hybrid DFT (HSE06) gives aluminum-site gallium in alpha-Al₂O₃ in R3̄c, rhombohedral (ground-state structure at each charge state q) (remark: the supercell may bias an open shell's anisotropy; not checked against measurements) a formation energy shift per percent of tensile biaxial (001) strain, q = +1, at E_F = E_V of -56 meV/%, a lowest slope of formation energy vs. tensile strain among defect orientations, uniaxial stress along [100], charge +1, Fermi level at the valence band maximum of -26 meV/% and a formation energy change per unit tensile strain under [100] uniaxial stress, highest value over orientations, q = +1, E_F at the valence band maximum of -16 meV/%.